monoclinic Cu₂HgSiSe₂S₂ in C2, No. 5 by DFT-HSE06 => calculated least direct gap 1.21 eV
Na5PS4F2 in Amm2 by r2SCAN+rVV10 => net magnetic moment 0.00 μB per atom